Simulation summary

1. a-SiO2 (4.1 OH/nm²), reaction O-[C3H9Si]* + HfCp2Cl2 → O-Hf(C5H5)2Cl* + [C3H9Si]Cl (HfCp2Cl2 = dichlorobis(cyclopentadienyl)hafnium) at a full inhibitor layer of (dimethylamino)trimethylsilane (bound by SiMe3(NMe2) + H* → SiC3H9* + C2H7N; 2.8 per nm²), less one molecule per cell,, 1.45 nm² surface unit cell, gas-phase pressure of 10 Pa: transition-state theory on r2SCAN+rVV10 (remark: not checked against measurements; a higher saddle may lie on the way; one patch of a glass that a learned potential made; the slab has a lower form; with estimated vibrations) log10 of the prefactor of the reaction from the adsorbed state in s⁻¹ (250 °C) 11.7, log10 of the rate constant of the reaction from the adsorbed state in s⁻¹ (250 °C) -18.3